DFT-PBE run on Zr3HfO8 [P-43m, no. 215] finished: computed smallest direct gap = 4.283 eV
DFT (LDA) run on HfZr2WF12 [R-3m, no. 166], under uniaxial strain of -1.5% in the [1-100] direction finished: lattice constant c = 24.14 Å, density = 4.874 g/cm³, mean distance to the nearest neighbour = 2.016 Å, shortest distance from W to its first shell of neighbours = 2.014 Å, longest distance from W to its first shell of neighbours = 2.018 Å, mean transverse strain = 0.856 %
AM05 run on hcp Ru [P63/mmc], at 2.5 GPa finished: density of states within about 0.2 eV of the Fermi level = 0.780 states/eV per atom, mean Fermi velocity = 6.657 10⁵ m/s
revPBE run on wurtzite MgTe [P63mc], -0.5% biaxial strain in the (0001) plane finished: mean electron mass = 0.19 m_e
DFT (LDA) run on GaTe, freestanding sheet, fixed GaSe cell finished: ionization energy = 4.5 eV
MACE-MPA-0 (machine-learned potential) run on Li3ScAs2Mo2O14 [P-1, no. 2] (remark: without LO-TO splitting) finished: top optical phonon = 900 cm-1
r2SCAN+rVV10 run on 3R-TaS2, under 0.5 GPa finished: density of states within about 0.2 eV of the Fermi level = 0.742 states/eV per atom, mean Fermi velocity = 2.714 10⁵ m/s
GFN1-xTB (tight binding) run on SnGeSi [Pmm2, no. 25], under uniaxial strain of +1.5% in the [001] direction finished: volume = 26 Å³/atom
r2SCAN+D3(BJ) run on SnPbGe2 [Cm, no. 8] (remark: doubtful: it includes the strain energy of another functional's geometry) finished: energy of formation = 0.2 eV/atom
DFT-PBEsol run on Cs2Ge2Br3I3 [Cm, no. 8], ε_biax = -2.4% in the (001) plane finished: lattice constant a = 7.937 Å, lattice constant b = 7.889 Å, lattice constant c = 11.50 Å, density = 4.756 g/cm³, mean distance to the nearest neighbour = 2.913 Å, shortest distance from I to its first shell of neighbours = 2.793 Å
DFT (LDA) run on LaPd2Ge2 [I4/mmm, no. 139] finished: density of states within about 0.2 eV of the Fermi level = 0.578 states/eV per atom
DFT-PBEsol run on MgCdZn2O4 [Cm, no. 8] finished: energy of formation = -1.7 eV/atom
DFT-PBE run on Mo5Ag [P2/m, no. 10] finished: density of states within about 0.2 eV of the Fermi level = 0.649 states/eV per atom
vdW-DF run on Ge2Ni2O5 [P-3m1, no. 164] finished: density of states within about 0.2 eV of the Fermi level = 0.773 states/eV per atom, spin polarisation near the Fermi level = -37.60 %, largest spin moment on one atom = 1.075 μB
DFT-PBE run on Sc2InGaO6 [R3, no. 146] finished: computed band gap = 3.8 eV
revPBE run on hcp Nb [P63/mmc] finished: density of states within about 0.2 eV of the Fermi level = 1.399 states/eV per atom, mean Fermi velocity = 4.600 10⁵ m/s
PET-OMat-S (machine-learned potential) run on TlGeI3 [P2_1/m, no. 11] (remark: without LO-TO splitting) finished: top optical phonon = 138 cm-1
revPBE run on CuFeCl4 [Cmmm, no. 65] finished: density of states within about 0.2 eV of the Fermi level = 0.672 states/eV per atom, spin polarisation near the Fermi level = -2.35 %, largest spin moment on one atom = 3.692 μB
DFT (LDA) run on Li2Be2GeS [P4mm] finished: hole mass (harmonic mean over directions) = 0.529 m_e
DFT (r2SCAN) run on Mo3WTe8, freestanding sheet finished: density of states within about 0.2 eV of the Fermi level = 0.154 states/eV per atom
DFT-PBE run on Y2Sc2AlIn3N8 [P2], -0.75% uniaxial strain along [001] finished: lattice constant a = 5.659 Å, lattice constant b = 6.655 Å, lattice constant c = 5.639 Å, density = 6.191 g/cm³, mean distance to the nearest neighbour = 2.231 Å, shortest distance from Sc to its first shell of neighbours = 2.213 Å
DFT-PBEsol run on ScInGa2O6 [P-3m1, no. 164], ε_biax = +2% in the (0001) plane finished: energy relative to the unstrained cell = 7.391 meV/atom, mean in-plane stress, positive in tension = 5.230 GPa
PET-OMat-S (machine-learned potential) run on hexagonal WN [P-6m2, no. 187] finished: elastic constant C44 = 87.30 GPa, Poisson's ratio (Hill average) = 0.337, longitudinal speed of sound in a polycrystal = 5.922 km/s, transverse speed of sound in a polycrystal = 2.938 km/s, elastic Debye temperature = 450.2 K
MACE-MPA-0 (machine-learned potential) run on H2InFeO4 [Pm, no. 6] (remark: not the ground state) finished: bulk modulus = 120 GPa
DFT-PBEsol run on PbGa [I-4m2] finished: density of states within about 0.2 eV of the Fermi level = 0.597 states/eV per atom, mean Fermi velocity = 10.17 10⁵ m/s
BLYP run on LiFeP [P4/nmm, no. 129] finished: energy of formation = -0.6 eV/atom
DFT-PBEsol run on Co2Cu3Al2 [R3m], +1% biaxial strain in the (0001) plane, other dimensions held finished: computed band gap = 0.0 eV
DFT-PBE run on CdZnTe2 [P3m1, no. 156] finished: hole mass (harmonic mean over directions) = 0.205 m_e
HSE06@PBE run on HfP2S6 [Fdd2, no. 43], ε_biax = +0.5% in the (001) plane finished: computed band gap = 3.4 eV
vdW-DF run on ScAlGa2N4 [R3m, no. 160], (0001) in-plane biaxial strain of +1.6%, no out-of-plane cell relaxation finished: energy relative to the unstrained cell = 8.014 meV/atom, mean in-plane stress, positive in tension = 7.484 GPa
GFN1-xTB (tight binding) run on W3MoSe8 [Imm2, no. 44], (010) in-plane biaxial strain of -2.25%, no out-of-plane cell relaxation finished: energy relative to the unstrained cell = 11.98 meV/atom, mean in-plane stress, positive in tension = -4.704 GPa
HSE06@PBE run on HfSnS4 [Cm, no. 8] finished: computed smallest direct gap = 1.296 eV